In the lab, K4Ge(P2S6)2 (monoclinic) shows a band gap of 3.0 eV (single crystal). Calculations on K4Ge(P2S6)2 [C2/c] with r²SCAN yield a theoretical Eg of 2.52 eV.